First-principles data

We ran r2SCAN+rVV10 on SrGe2Br5Cl [Cm] (remark: doubtful: the cell and its end members may not have kept one structure) and found that its energy of mixing from SrGe2Br6 and SrGe2Cl6 in the C2/m structure is 7.120 meV/atom.